When the reaction Ni(tmeda)(C2H5)Cl* + H* → Ni(tmeda)Cl* + C2H6* on Al-terminated Ni2Al3(10-11) (tmeda: tetramethylethylenediamine) is calculated with harmonic transition-state theory on RPBE//rev-vdW-DF2 (remark: a bond is so stretched that an adsorbate may be little more than its pieces; a pose with a barely broken bond is lower), the log10 k_fwd (s⁻¹ per site, unit coverages) at 200 °C is -0.5, the log10 k_fwd (s⁻¹ per site, unit coverages) at 300 °C is 2.0 and the log10 k_fwd (s⁻¹ per site, unit coverages) at 400 °C is 3.8. We ran RPBE on an isolated Mn adatom on Al(100) (remark: the same calculation in r2SCAN+rVV10 missed its lab check on metal adatoms) and found that its Ead, free-atom reference (negative for exothermic adsorption) is -2.550 eV. We ran PBE0-D3(BJ)//ωB97X-D3(BJ) on the gas-phase dissociative ionization e⁻ + MnCp(CO)2(N2) → MnCp(CO)(N2) + CO⁺ + 2 e⁻ (remark: the double hybrid and the other functionals disagree; a ground state's spin is unsure) and found that its thermochemical threshold at 0 K is 15.71 eV. When gaseous GeCl3(SMe) (name: trichloro(methanethiolato)germane) is calculated with binary-encounter-Bethe (BEB) theory on G0W0 levels//ωB97X-D3(BJ) (remark: this method missed its lab check), the maximum total electron ionization cross section σ_max is 19.8 Å². We ran r2SCAN on an As substitutional on Ga in GaP (in its lowest form at each charge) (remark: the same atoms are lower as another defect; not checked against measurements) and found that its (2+/+) CTL above the VBM is 0.42 eV, its pressure coefficient of the (+2/+1) charge transition level with respect to the valence band edge is 11 meV/GPa and its pressure coefficient of the (+2/+1) transition level relative to the conduction band, as depth below the CBM is -30 meV/GPa. We ran r²SCAN+rVV10 on the band of the Si-H stretch of SiH3 bonded to O (the 3rd highest in wavenumber of 3 such; one mode per cell) at the reacting site before the step O-H* + O-SiH3* → (O)2SiH2* + H2 (earlier: SiH3(NiPr2) binds at O-H and loses NiPr2 as HNiPr2) on amorphous InGaZnO4 surface carrying 6.9 × 10¹⁴ OH/cm² (1.2 nm² cell) (remark: one small patch, and a learned potential made the glass) and found that its average interatomic distance in the bonds that stretch is 1.499 Å and its Cartesian IFC between the bonded atoms in the bond direction is 14.6 eV/Å². When the reaction SiH2I2* → SiHI2* + H* on Co/Si-terminated CoSi(100) precovered with 3.2 Me-amd per nm² (1.56 nm² cell, Me-amd: N,N'-dimethylacetamidinate) is calculated with harmonic transition-state theory on r²SCAN+rVV10//rev-vdW-DF2 (remark: the same calculation in rev-vdW-DF2 missed its lab check on clean surfaces' barriers; the layer rearranges into a lower form than its reference; the layer has a lower arrangement that the search missed; the barrier may be too low, as DFT didn't follow the whole path; the slab's lower magnetic state isn't used), the log10 kb (s⁻¹ per site, unit coverages) at 300 °C is 0.6. We ran transition-state theory on PBEsol with r²SCAN+rVV10's prefactor on a single Zr adatom on bare AlN(10-10) (remark: the same calculation in r2SCAN+rVV10 missed its lab check on barriers) and found that its jump rate per path along the easiest diffusion direction at 25 °C is 2.4e-07 s⁻¹, its jump rate per path along the easiest diffusion direction at 100 °C is 0.0020 s⁻¹, its jump rate per path along the easiest diffusion direction at 250 °C is 61 s⁻¹ and its jump rate per path along the easiest diffusion direction at 400 °C is 19000 s⁻¹.